DFT results

Q: What does r2SCAN give for HgZn4SSe4 [No. 160] ((10-10) biaxial strain, ε = -0.5%) (remark: without LO-TO splitting)?
A: The highest Γ-point phonon frequency is 320 cm⁻¹.

Task: estimate the PBEsol result for Cd2HgZnS4 [No. 115].
Answer: Debye temperature from elastic constants 223.5 K

Task: estimate the LDA result for SnF3 [No. 12].
Answer: mean atomic volume 12.3 Å3/atom

Task: estimate the HSE06 result for CsRbAu2O4 [No. 38].
Answer: a 6.010 Å, cell parameter along the b axis 5.072 Å, unit cell dimension c 12.46 Å, mass density 5.915 g/cm^3, average nearest-neighbour interatomic distance 2.220 Å and shortest Cs nearest-neighbour distance 2.923 Å

Q: What does r2SCAN give for Ga8P7As [No. 160] (in the Al8P7As lattice)?
A: The average nearest-neighbour interatomic distance is 2.375 Å and the mean distance between the gallium site and the 4 closest atoms is 2.383 Å.

Q: What does r2SCAN+rVV10 give for TaH (tantalum monohydride) [No. 66]?
A: The mean atomic volume is 10.2 Å3/atom.

Q: What does HSE06 give for Pd4Au [No. 71] (remark: without LO-TO splitting)?
A: The highest Γ-point phonon frequency is 205 cm⁻¹.

Q: What does r2SCAN give for Sc3Ru3BP2 [No. 189]?
A: The mean atomic volume is 14.1 Å3/atom.

Q: What does PBEsol give for Ca3MgO [No. 221]?
A: The lowest zone-centre optic mode frequency (negative when imaginary) is 154.7 cm⁻¹, the λ is 0.218 and the mean free path of electrons at 300 K is 8.632 nm.

Task: estimate the r2SCAN result for CsAgCdSe2 [No. 67].
Answer: calculated E_gap 2.10 eV

Task: estimate the optPBE-vdW result for CaC2N2Se2 [No. 15] (uniaxially strained by +1.2% along [010]).
Answer: strain energy 0.256 meV/atom and longitudinal stress in uniaxial tension (+) or compression (−) 0.385 GPa

Q: What does DSH give for K2NbO3F [No. 107]?
A: The calculated minimum direct energy gap is 5.792 eV.